r²SCAN+rVV10+SOC gives SnGe3SeTe3 (Pm) (-1.5% biaxial strain in the (001) plane, other dimensions held) a strain energy per atom of 3.284 meV per atom and an avg. in-plane stress (+ = tension) of -1.284 GPa.